Q: What does r2SCAN+rVV10 give for a single Mo adatom on Cu(100) with Zr in a quarter of its top layer (remark: the adatom is metastable, as it's lower once it enters or rearranges the surface; functionals disagree on its spin; the added element's arrangement is assumed)?
A: The nearest Zr neighbor distance at the minimum-energy binding site is 2.29 angstrom, the adsorption height at the most stable site, measured from the clean surface's topmost atom is 1.22 angstrom, the net Bader charge at the lowest-energy adsorption site is -0.11 e and the adatom local spin magnetic moment, magnitude, by Hirshfeld analysis at the energetically most favourable site is 1.05 Bohr magnetons.

Task: estimate the transition-state theory on rev-vdW-DF2//r2SCAN+rVV10 result for the etch step (*O)3SiF + H(g) → (*O)2SiF• + *OH (H• breaking the Si-O back bond, from the O side) on a-SiO2 with 4.1 OH/nm² (four-coordinate silicon site, initial bond distances 1.58 Å to fluorine and 1.60, 1.61 and 1.63 Å to oxygen, 1.45 nm² cell) (remark: r2SCAN+rVV10 missed its lab check on barriers; one patch of a glass that a learned potential made; one site of one small amorphous model; semilocal DFT tends to lower or remove radicals' barriers; the reference surface relaxed to a lower form; the surface is metastable, as it has a lower form).
Answer: lg(r/s⁻¹) per free surface site at 25 °C, starting from the gas at a pressure of 1 Torr -12.8, lg(r/s⁻¹) per free surface site at 250 °C, starting from the gas at a pressure of 1 Torr -5.0 and lg(r/s⁻¹) per free surface site at 600 °C, starting from the gas at a pressure of 1 Torr -0.8

Task: estimate the DFT (r2SCAN) result for an In atom (bonded to 6 O; 3.97 Å from the defect) at an O vacancy holding one H (charge -1; as H on metal; the missing O was bonded to 1 In and 2 Zn; nearest metals Zn at 1.9 Å, Zn at 2.2 Å, In at 2.4 Å, In at 2.8 Å and Zn at 3.1 Å) in amorphous 2:1:3 indium-gallium-zinc oxide (remark: such values missed their lab check, which had only other elements; a learned potential made the glass; it may ionize in a larger cell; metals trap two of the electrons, and in HSE06 such forms are almost never as stable as charge +1).
Answer: ¹¹⁵In C_Q 199 MHz and η (EFG) 0.65

Q: What does HISS give for Al on Ga's site with added F near the interface of amorphous SiO2 on amorphous InGaZnO4 (model 2) (depth in a-InGaZnO4 = 4.1 Å, relative to interface 1) (remark: one site in one model; includes a wider rearrangement of the stack; not checked against measurements)?
A: The dissociation energy for release of a free F atom, EF = E_VBM of a-InGaZnO4 is 3.72 eV, the energy gain on capture of a free F atom (positive if bound), Fermi level at the centre of the a-InGaZnO4 gap is 2.10 eV and the energy required to remove the F atom to a free atom, with the Fermi level at the CBM of amorphous InGaZnO4 is 3.87 eV.

Task: estimate the DFT (r2SCAN) result for an O atom (bonded to 1 In and 2 Ga; 2.84 Å from the defect) at an O vacancy holding one H (charge +1; as H on metal; the missing O was bonded to 3 In and 1 Zn; nearest metals In at 1.9 Å, In at 2.2 Å, In at 2.3 Å, Ga at 3.5 Å and Zn at 3.5 Å) in amorphous 2:1:1 indium-gallium-zinc oxide (remark: such values missed their lab check; a learned potential made the glass; includes a lasting rearrangement of the glass).
Answer: ¹⁷O NMR quadrupolar coupling parameter C_Q 4.92 MHz and η (EFG) 0.29

Task: estimate the HSE06 on r2SCAN+rVV10 geometries result for In-doped polar orthorhombic HfO2 (Pca2₁) with In on 6.25% of cation sites and charge-compensating vacancies on 1.56% of O sites ((111) thin film under +2% biaxial strain, one quasirandom Hf30In2O63 supercell) (remark: not checked against measurements).
Answer: computed energy gap (counting any defect levels) 5.11 eV

Q: What does hybrid DFT (HSE06) give for Mn at an interstitial site (Mn_i) in Si (energetically preferred configuration in each charge state)?
A: The ΔEf (q = +2, EF = E_VBM) at a hydrostatic volume change ΔV/V0 = -1.5% is 102 meV, the ΔEf (q = +2, EF = E_VBM) at a hydrostatic volume change ΔV/V0 = +1.5% is -98 meV, the E_f(ε) − E_f(0) for charge state q = +2 with EF at the VBM, biaxial strain ε = -2% in the (001) plane, most favorable orientation is 359 meV, the E_f(ε) − E_f(0) for charge state q = +2 with EF at the VBM, biaxial strain ε = +2% in the (001) plane, most favorable orientation is 170 meV, the E_form(ε = -1%) − E_form(ε = 0), uniaxial σ ∥ [110], q = +2, EF = EV, lowest-energy orientation is 187 meV and the E_form(ε = +1%) − E_form(ε = 0), uniaxial σ ∥ [110], q = +2, EF = EV, lowest-energy orientation is 40 meV.

Q: What does r2SCAN+rVV10//rev-vdW-DF2 give for the surface reaction CH3C(O)CHCHCHC(ads) + O(ads) → CH3C(O)CHCCHC(ads) + OH(ads) on Ru(0001) (remark: not checked against measurements)?
A: The energy change of the surface reaction, each species adsorbed on its own is 0.51 eV.

Task: estimate the hybrid DFT (HSE06) result for In-substituted h-BN monolayer with an adjacent V_N, In on the B sublattice, free-standing (remark: depends on the cell's size; not checked against measurements).
Answer: binding energy of the complex (> 0 is attractive) for neutral defects 5.08 eV

Q: What does PBEsol ΔSCF on r2SCAN geometries give for Cl on C's site next to a vacancy of Si in 4H-SiC in P63mc (4H polytype, charge -1, on the Si site with 4 C at 1.88 to 1.89 Å and the C site with 4 Si at 1.88 to 1.90 Å, atom: C with 3 Si at 1.78 to 1.79 Å, 2.1 Å from the defect) (remark: such values missed their lab check)?
A: The C 1s binding energy shift with respect to the corresponding site in the pristine bulk is -2.12 eV and the ΔEB(C 1s) relative to the perfect-crystal C site average is -2.14 eV.

Task: estimate the optB88-vdW//rev-vdW-DF2 result for bond cleavage in CHCHCHC* to yield CHCHC* and CH* on the Si-terminated TiSi(210) slab (bulk cell with b < c < a) (remark: the same calculation in rev-vdW-DF2 missed its lab check).
Answer: reaction barrier measured from the adsorbed reactant 1.62 eV

Task: estimate the LAK on r2SCAN geometries result for an O atom (bonded to 1 In and 2 Ga; 3.06 Å from the defect) at an O vacancy (charge +2; the missing O was bonded to 3 In and 1 Zn; nearest metals In at 2.2 Å, In at 2.3 Å, In at 2.6 Å, Zn at 2.7 Å and Ga at 3.1 Å) in a-InGaZnO4 model prepared by cooling at 3 K/ps (remark: such values missed their lab check; a learned potential made the glass).
Answer: ¹⁷O NMR quadrupolar coupling parameter C_Q 5.48 MHz

Q: What does ωB97M-V//PBE0-D3(BJ) give for the gas-phase reaction SiH3N(C(CH3)(NCH(CH3)2))(CH(CH3)2) → HiPr-amd + SiH2 (HiPr-amd: N,N'-diisopropylacetamidine) (remark: not checked against measurements)?
A: The ΔH_rxn at 298 K is 264.0 kJ mol⁻¹.

Q: What does transition-state theory on rev-vdW-DF2//r2SCAN+rVV10 give for the reaction RuCp2 → C10H9Ru* + H* (by C-H scission, on the surface's metal atoms; RuCp2 = bis(cyclopentadienyl)ruthenium) at a full inhibitor layer of bis(dimethylamino)dimethylsilane (bound by SiMe2(NMe2)2 → SiC4H12N* + C2H6N*; 1.1 per nm²) on TiN (100), bare (A = 1.78 nm², P = 10 Pa) (remark: not checked against measurements; its electronic state is in doubt; with estimated vibrations)?
A: The kB T² d ln k/dT for the reaction from the adsorbed state at 250 °C is 1.79 eV and the log10(k/s⁻¹) from the adsorbed state at 250 °C is -4.4.

Task: estimate the HSE06 on r2SCAN geometries result for an O vacancy (charge +1; the missing O was bonded to 3 In and 1 Ga; nearest metals Ga at 1.7 Å, In at 2.2 Å, In at 2.5 Å, In at 2.9 Å and In at 3.4 Å) in amorphous 3:1:1 indium-gallium-zinc oxide (remark: not checked against measurements; a learned potential made the glass; this form is never the stable one in HSE06).
Answer: standard deviation of the full EPR spectrum due to In, Ga and H hyperfine splittings 211.2 mT, square root of the second central moment of the full EPR spectrum due to In, Ga and H hyperfine interactions without the nucleus contributing most 32.0 mT and participation ratio P of the spin distribution (~170-atom cell, whole cell = 1) 0.049

Q: What does HSE06-D3(BJ)//r2SCAN+rVV10 give for the etch step (*Si)2(*SiH)GeH + Cl2(g) → (*Si)2GeHCl + *SiHCl (Cl2 breaking the Ge-Si dimer bond) on (100)-(2×1) Si0.5Ge0.5 with one H on each dimer atom (four-coordinate germanium site, initial bond distances 1.54 Å to hydrogen and 2.40, 2.41 and 2.44 Å to silicon, 1.22 nm² cell) (remark: not checked against measurements; one random arrangement of the alloy)?
A: The initial-state adsorption energy E_ads (negative values indicate binding) is -0.26 eV, the reaction energy referenced to the separated reactants is -3.20 eV and the energy of reaction at the most stable site found, referenced to the separated reactants is -3.37 eV.